| Crystal | Space group | Theory | Result | measured |
|---|---|---|---|---|
| Rb2KBa2W2O8(AsO4) | P-1, no. 2 | r2SCAN0 | ε∞ 2.44; lowest zone-center optical phonon frequency 28 cm-1; highest zone-centre vibrational frequency including the LO shift 991 cm-1 | - |
| chalcopyrite copper aluminum ditelluride | - | HSE06+D3 | ε∞ 7.71; lowest zone-center optical phonon frequency 55 cm-1; highest zone-centre vibrational frequency including the LO shift 356 cm-1 | - |
| h-BTO | - | r2SCANh | ε∞ 5.10; lowest zone-center optical phonon frequency -123 cm-1; highest zone-centre vibrational frequency including the LO shift 793 cm-1 | BaTiO3 (P4mm): electronic permittivity = 5.76 (square of refractive index) |
| LiGe3N4 | Pbca | r²SCAN | ε∞ 5.13 | - |
| t-lanthanum niobate | - | r²SCAN | ε∞ 4.33; lowest zone-center optical phonon frequency 88 cm-1; highest zone-centre vibrational frequency including the LO shift 822 cm-1; average frequency ω_avg of the polar lattice vibrations 176 cm-1 | - |
| Li2SnS2 | P-3m1, no. 164 | r²SCAN | ε∞ 7.01; lowest zone-center optical phonon frequency 47 cm-1; highest zone-centre vibrational frequency including the LO shift 426 cm-1; lowest IR-active phonon frequency 47 cm-1; birefringence Δn at zero frequency 6.52 | - |
| monocalcium aluminate (CaAl2O4) | P6_3mc, no. 186 | r²SCAN | ε∞ 2.18; lowest zone-center optical phonon frequency 82 cm-1; highest zone-centre vibrational frequency including the LO shift 1161 cm-1 | - |
| LiTaO3 | Pnma | r2SCANh | ε∞ 4.36; lowest zone-center optical phonon frequency -39 cm-1; highest zone-centre vibrational frequency including the LO shift 912 cm-1 | LiTaO3 (R3c): electronic permittivity = 4.527 (single crystal, along c, 300 K, polarized infrared reflectivity) |
| LiYMgWN4 | I-4 | r²SCAN | ε∞ 6.04; lowest zone-center optical phonon frequency 139 cm-1; highest zone-centre vibrational frequency including the LO shift 898 cm-1; average frequency ω_avg of the polar lattice vibrations 210 cm-1 | - |
| Al2WO6 | P4_2/mnm, no. 136 | r2SCAN+U | ε∞ 4.39; lowest zone-center optical phonon frequency 92 cm-1; highest zone-centre vibrational frequency including the LO shift 906 cm-1; lowest IR-active phonon frequency 92 cm-1; birefringence Δn at zero frequency 0.12 | - |
| yttrium zirconate (Y2Zr2O7) | P-1, no. 2 | r²SCAN | ε∞ 4.26; lowest zone-center optical phonon frequency 73 cm-1; highest zone-centre vibrational frequency including the LO shift 823 cm-1; average frequency ω_avg of the polar lattice vibrations 161 cm-1; smallest principal static dielectric constant 21.4 | - |
| CsSn2I5 | Cmmm | r²SCAN | ε∞ 8.35 | - |